InNi6Sb [P-6m2, no. 187], neutral vacancy on the Ni sublattice (V_Ni) (site 2 of 2), 24-atom supercell, elemental reference states | r2SCAN+rVV10 | defect formation enthalpy ΔHf: 0.7 eV
La2AgAu3Sn4 [P-4m2], neutral Sn vacancy (site 1 of 3), 30-atom cell, from the pure elements | r2SCAN+SOC (remark: doubtful: it includes the strain energy of another functional's geometry) | defect formation enthalpy ΔHf: 0.7 eV
ScZr7 [Immm, no. 71], neutral O in an interstitial position (O_i), 24-atom supercell, Zr-rich conditions | r²SCAN | defect formation enthalpy ΔHf: -6.0 eV
MoSeTe [P6_3mc, no. 186], neutral vacancy on the Se sublattice (V_Se), 24-atom supercell, elemental reference states | rSCAN (remark: doubtful: it includes the strain energy of another functional's geometry) | defect formation enthalpy ΔHf: 3.3 eV
Ge2SbZr5 [Fmmm, no. 69], neutral Sb antisite on the Ge site (Sb_Ge), 32-atom supercell, elemental reference states | PBEsol | defect formation enthalpy ΔHf: 0.5 eV
GaRhV6 [Pm-3, no. 200], neutral vacancy on the Rh sublattice (v_Rh), 32-atom supercell, elemental reference states | r²SCAN | defect formation enthalpy ΔHf: 4.8 eV
InGaN2 [Cc], neutral In-on-Ga antisite (site 1 of 2), 32-atom cell, from the pure elements | r²SCAN | defect formation enthalpy ΔHf: 1.1 eV
Br6CaIn2Pb [R3, no. 146], neutral vacancy on the In sublattice (V_In) (site 1 of 2), 30-atom supercell, elemental reference states | SevenNet-l3i5 (machine-learned potential) | defect formation enthalpy ΔHf: 0.4 eV
GaIr2NiZn2Zr3 [Cm, no. 8], neutral Ga antisite on the Ir site (Ga_Ir), 27-atom supercell, elemental reference states | HSE06 (remark: doubtful: it includes the strain energy of another functional's geometry) | defect formation enthalpy ΔHf: 0.8 eV
BaIrO6Sc [P312, no. 149], neutral Ir self-interstitial (Ir_i), 27-atom supercell, elemental reference states | AM05 (remark: doubtful: it includes the strain energy of another functional's geometry) | defect formation enthalpy ΔHf: -0.3 eV
Ti2Si3 [P63/mmc], neutral Si vacancy (7-fold site), 40-atom cell, Si-rich | mBEEF (remark: doubtful: it includes the strain energy of another functional's geometry) | defect formation enthalpy ΔHf: 2.3 eV
beta-KP2SbSe6 [P21], neutral Se vacancy (site 3 of 6), 40-atom cell, from the pure elements | r²SCAN | defect formation enthalpy ΔHf: 1.1 eV